Computed values

| compound | space group | theory | result |
|---|---|---|---|
| Ca3Ag2Zn9 | Immm | DFT (r2SCAN) | K0 65 GPa |
| GeAs | R3m | r2SCAN+rVV10 | number of electrons in occupied 4s states per Ge atom 1.3; occupied Ge 4s band center relative to the Fermi level -9.87 eV; number of electrons in occupied 4p states per Ge atom 2.5; number of electrons in occupied 4s states per As atom 1.7; occupied As 4s band center relative to the Fermi level -11.17 eV; number of electrons in occupied 4p states per As atom 3.4 |
| BaCaRu2Ge2 | P4mm | DFT (r2SCAN) | volume 24 Å^3/atom |
| KCu2TiCl8 | P-1 | r2SCAN+U+rVV10 shifted to the HSE06 gap | n (λ = 589 nm, E at 35° to c) 1.75; n (λ = 589 nm, E at 56° to c) 1.93; refractive index at 589 nm in a direction 20° from the a axis 2.23 |
| TiGeO4 | Cmmm | DFT (r2SCAN) | number of electrons in occupied 3d states per Ti atom 1.9; titanium 3d band centre (filled states only, valence band top at zero) -3.76 eV; number of electrons in occupied 4s states per Ge atom 0.6; germanium 4s band centre (filled states only, valence band top at zero) -8.12 eV; number of electrons in occupied 4p states per Ge atom 0.9; germanium 4p band centre (filled states only, valence band top at zero) -5.10 eV |
| La2ScCu2 | P4/mbm | DFT (r2SCAN) | volume 25 Å^3/atom |
| Ba5Al5Sn | P-6m2 | DFT (r2SCAN) | C11 58.1 GPa; C12 12.3 GPa; C13 21.3 GPa; C33 60.6 GPa; C44 18.5 GPa |
| LaScNi2P2 | P-3m1 | DFT (r2SCAN) | imaginary part of the interband dielectric function at 0.5 eV 26; imaginary part of the interband dielectric function at 0.75 eV 19; imaginary part of the interband dielectric function at 1 eV 23; imaginary part of the interband dielectric function at 1.25 eV 19; imaginary part of the interband dielectric function at 1.5 eV 18; imaginary part of the interband dielectric function at 2 eV 13 |
| Y2CrRuO7 | Imma | r2SCAN+U | Bader volume averaged over Y sites 12.1 Å3; Bader volume averaged over Cr sites 7.7 Å3; Bader volume averaged over Ru sites 10.1 Å3; Bader volume averaged over O sites 12.3 Å3 |
| Y2NiP2 | P63/mmc | DFT (r2SCAN) | real part of the dielectric function at 633 nm 5.0; imaginary part of the relative permittivity at 633 nm 10 |
| Mg2Zr2Ag | I4/mmm | DFT (r2SCAN) | Bader volume averaged over Mg sites 9.5 Å3; Bader volume averaged over Zr sites 27.1 Å3; Bader volume averaged over Ag sites 31.7 Å3 |
| MgAg2Au6 | C2/m | DFT (r2SCAN) | heat of formation -0.2 eV per atom |
| K4BiIn3O8 | R-3m | DFT (r2SCAN) | number of electrons in occupied 5s states per In atom 0.6; indium 5s band centre (filled states only, valence band top at zero) -5.49 eV; number of electrons in occupied 5p states per In atom 0.7; indium 5p band centre (filled states only, valence band top at zero) -3.72 eV; number of electrons in occupied 2p states per O atom 5.0; oxygen 2p band centre (filled states only, valence band top at zero) -2.81 eV |
| MnInBr2Cl | P21/m | r2SCAN+U+rVV10 shifted to the HSE06 gap | energy at which direct absorption first reaches 1 per micrometre 3.90 eV; calculated absorption onset relative to the band gap 0.35 eV; energy at which direct absorption first reaches 10 per micrometre 3.97 eV; 589 nm absorption coefficient due to k-conserving transitions 0.00 per μm; η_max of an ideal 0.5 μm thick solar cell (direct transitions only) 0.1 % |
| CsTlMoCl6 | P312 | r2SCAN+U+rVV10 | largest local spin moment inside an integration sphere 1.49 Bohr magnetons |
| Nb2GeC MAX phase | P63/mmc | DFT (r2SCAN) | shortest Nb–C distance 2.21 Å; shortest Nb–Ge distance 2.71 Å |